Computed values

DFT (r2SCAN) predicts that Cd4HgZn2S7 (space group Cm) has a computed maximum gap around the Fermi energy of 1.399 eV and a computed gap between the highest occupied and lowest unoccupied levels of 1.399 eV.
r2SCAN+rVV10 predicts that Pb2SO4F2 (space group C2/c) has a computed maximum gap around the Fermi energy of 4.212 eV and a computed gap between the highest occupied and lowest unoccupied levels of 4.212 eV.